HF₂⁻/NH₄⁺ attack on the Si–O bond of Si(NH₂)₃–OSiH₃ (SiON cluster model) in water, associative route in 1 M pre-associated etchant with 3 extra explicit solvent waters by ωB97M-V/SMD//B3LYP-D4 (remark: this method missed its lab check) => electronic energy of the adduct (third intermediate) referenced to the infinitely separated reactants -125.1 kJ/mol, electronic energy of the fourth transition state relative to the separated reactants (Si-O breaks and H transfer) -57.0 kJ/mol, product complex (PC) electronic energy relative to infinitely separated reactants -107.2 kJ/mol
aqueous-phase reaction of HF₂⁻ with Si(SiH₃)(OH)₂-SiH₃ (Si cluster model) that breaks the Si-Si bond, 4 additional explicit H₂O, etchant at 1 mol L⁻¹, associative reaction path by ωB97M-V/SMD//B3LYP-D4 (remark: this method missed its lab check) => relative electronic energy of intermediate 3 (bond cleaved, new group bound to the central atom) vs. separated reactants -18.8 kJ/mol, electronic energy of the fourth TS, with 3 H atoms transferred, relative to separated reactants -11.1 kJ/mol, product complex (PC) electronic energy relative to infinitely separated reactants -164.9 kJ/mol
Si–O bond cleavage in SiF₃-OGa(OH)₂(H₂O) (gallium silicate cluster model) by HF in aqueous solution, 3 additional explicit H₂O, etchant at 1 mol L⁻¹, associative reaction path by ωB97M-V/SMD//B3LYP-D4 (remark: this method missed its lab check; includes the metal's uptake of water; the metal may hold too few waters; forms with a further bridge, which can be much lower, were left out) => electronic energy of the adduct (third intermediate) referenced to the infinitely separated reactants -115.1 kJ/mol, ΔE_elec(separated reactants → TS4, H transfer) -108.6 kJ/mol, electronic energy of INT4 (adduct) relative to the separated reactants -111.1 kJ/mol, electronic energy of the fifth transition state (Si–O bond breaking) relative to the isolated reactants -82.0 kJ/mol, product complex (PC) electronic energy relative to infinitely separated reactants -95.4 kJ/mol
Si(NH₂)₃-NH₂ + NH₄⁺/HF₂⁻ reaction in water (Si–N cleavage, silicon nitride cluster model), associative route in 1 M pre-associated etchant with 3 extra explicit solvent waters by ωB97M-V/SMD//B3LYP-D4 (remark: this method missed its lab check) => electronic energy of the adduct (third intermediate) referenced to the infinitely separated reactants -109.5 kJ/mol